Computed values

Rb3ScP2 [Ibam] was studied in r²SCAN, where its formation enthalpy equals -0.8 eV atom⁻¹.

Within r²SCAN, niobium pentoxide (Nb2O5) [P1] is found to have a formation enthalpy of -2.9 eV atom⁻¹. As measured, Nb2O5 (phase not stated) has a formation enthalpy of -455.2 kcal/mol (298 K, combustion calorimetry).